Calculations on Au1 Cu1 Pt1 Sc1 (Pmmm, #47) (ε<sub>biax</sub> = +1.5% in the (001) plane) with MS1 yield a volume per atom of 16 Å^3/atom.